First-principles data

r2SCAN with HSE06 band edges run on wolframite-type InVO4, Mo substitutional on vanadium, at the chemical potential limit most favorable to the defect (remark: further charges may be stable) finished: E_f(q = +1, E_F = E_VBM) = -2.48 eV, E_f(q = 0, E_F = E_VBM) = 0.26 eV
r2SCAN meta-GGA run on Al1 O2 Rh1 in P6_3/mmc finished: daylight transmittance of a 10 nm film = 55 %